Simulation summary

Within r2SCAN, Ti2Ag (I4/mmm) (+1.5% uniaxial strain along [100], other dimensions held) is found to have a calculated band gap of 0.00 eV.
Co2P2O7 (P21/c) was studied in PBEsol, where its formation energy equals -1.71 eV per atom.
cubic CrFe3Te4 (P-43m) (ε_biax = -3% in the (001) plane, all other strains zero) was studied in LDA, where its density of states within about 0.2 eV of the Fermi level equals 1.456 states/eV per atom, its spin polarisation near the Fermi level equals -30.03 % and its largest spin moment on one atom equals 2.048 μB.
cubic CsGaCl3 (Pm-3m) was studied in PBEsol, where its volume equals 26.5 Å³ per atom.
Within evGW0@r²SCAN, C2H6N10O2 (P-1) (at 4.5 GPa) is found to have a calculated band gap of 5.70 eV.
tetragonal AgCu2PS4 (I-42m) was studied in MACE-MPA-0 (machine-learned potential), where its elastic constant C44 equals 25.96 GPa, its Poisson's ratio (Hill average) equals 0.342, its longitudinal speed of sound in a polycrystal equals 4.516 km/s, its transverse speed of sound in a polycrystal equals 2.212 km/s and its elastic Debye temperature equals 277.9 K.
cubic AgCdF3 (Pm-3m) was studied in LDA, where its volume equals 15.0 Å³ per atom.
trigonal GeSb4S7 (P-3m1) ((0001) plane strained biaxially by -0.75%) was studied in r²SCAN+rVV10, where its mean electron effective mass equals 0.23 electron masses.
Within HSE06, rock-salt SnTe (Fm-3m) (+1% [111] uniaxial strain) is found to have a calculated band gap of 0.22 eV. Experimentally, unstrained SnTe (NaCl type, Fm-3m) has a band gap of 0.18 eV (300 K).
rhombohedral BiTl2FeO6 (R3) was studied in PBEsol+U (remark: not the ground state), where its net magnetic moment equals 0.50 μB per atom.
tetragonal LiRhSi2 (P4/nmm) was studied in HSE06, where its calculated band gap equals 0.00 eV.
monoclinic Y2Pt6Al (C2/m) ((001) plane strained biaxially by +0.75%) was studied in LDA, where its density of states within about 0.2 eV of the Fermi level equals 0.431 states/eV per atom.
orthorhombic FeCoSi (Pnma) ((010) plane strained biaxially by +2.4%) was studied in HISS, where its net magnetic moment equals 1.20 μB per atom.
tetragonal Ba2Li2STeF2 (P4mm) was studied in r²SCAN+rVV10, where its formation energy equals -2.71 eV per atom.
tetragonal Cs3CrO8 (I-42m) was studied in PBEsol+DMFT, where its largest lasting moment of a d shell in the paramagnet equals 1.128 μB and its largest instantaneous moment of a d shell equals 1.847 μB.
Within CHGNet 0.3.0+D3(BJ) (machine-learned potential), triclinic CH7F5N6O2S (P-1) (remark: doubtful: it relaxed to a cell whose proportions differ from the given one's by over 8%; without LO-TO splitting) is found to have a highest zone-center phonon frequency of 3551 cm⁻¹.